Calculated properties

crystal  system  theory  C_Q(⁶⁹Ga) [MHz]  asymmetry parameter η  atomic spin population (Voronoi partitioning) [electrons]  local s-channel spin population (PAW-sphere projection) [electrons]  local p-channel spin population (PAW-sphere projection) [electrons]
hexagonal GaN  point defect Mn_Ga, charge 0, spin 2, about C3v symmetry, nucleus: Ga with 4 N at 1.94 to 1.97 Å, 3.17 Å from the atom with the most spin, mean of 3 alike  HSE06  7.81  0.87  0.009  0.004  0.007